Calculated properties

When tetragonal ScNbSn₄ (I422) ((110) plane strained biaxially by +1.5%) is calculated with MACE-MPA-0 (machine-learned potential), the strain energy is 3.323 meV atom⁻¹ and the half-trace of the in-plane stress tensor (compression negative) is 1.462 GPa.
When orthorhombic HfZrTi₂O₈ (C222) (uniaxially strained by +0.8% along [001]) is calculated with PBEsol, the strain energy is 0.329 meV atom⁻¹ and the σ_uniaxial (tensile > 0) is 1.114 GPa.
When Pt7PdGeSi7 (Pm) (+2% biaxial strain in the (001) plane) is calculated with PET-MAD-S 1.6 (machine-learned potential), the strain energy is 8.124 meV atom⁻¹ and the half-trace of the in-plane stress tensor (compression negative) is 4.056 GPa.
We ran MACE-MPA-0 (machine-learned potential) on orthorhombic YSc₂In₂N₅ (Imm2) ((001) plane strained biaxially by +2%) and found that its strain energy is 12.15 meV atom⁻¹ and its half-trace of the in-plane stress tensor (compression negative) is 7.334 GPa.
We ran PET-MAD-S 1.6 (machine-learned potential) on monoclinic Ti₃PtSi₄ (P2₁/m) (uniaxially strained by +1.2% along [100]) and found that its strain energy is 0.747 meV atom⁻¹ and its σ_uniaxial (tensile > 0) is 1.371 GPa.
We ran GFN1-xTB (tight binding) on trigonal ordered Ga₀.₈₇₅Al₀.₁₂₅N (P3m1) ((0001) plane strained biaxially by -1%) and found that its strain energy is 1.756 meV atom⁻¹ and its half-trace of the in-plane stress tensor (compression negative) is -2.223 GPa.
We ran PBEsol on rhombohedral In₄Ga₃PAs₆ (R3m) (uniaxially strained by -1% along [0001]) and found that its strain energy is 0.841 meV atom⁻¹ and its σ_uniaxial (tensile > 0) is -1.043 GPa.
When rhombohedral Ba₂OS (R3̄m) (+2% biaxial (0001) strain at constant perpendicular cell length) is calculated with LDA, the strain energy is 8.132 meV atom⁻¹ and the half-trace of the in-plane stress tensor (compression negative) is 2.649 GPa.